Calculated properties

rock-salt TiN in Fm-3m; r2SCAN meta-GGA; mean density of states in a window of roughly ±0.2 eV centred on E_F 0.397 states/eV per atom; avg. Fermi velocity v_F 7.452 10⁵ m/s
WNb₂C₃ in No. 164, +2% biaxial strain in the (0001) plane, other dimensions held; vdW-DF2; mean density of states in a window of roughly ±0.2 eV centred on E_F 0.443 states/eV per atom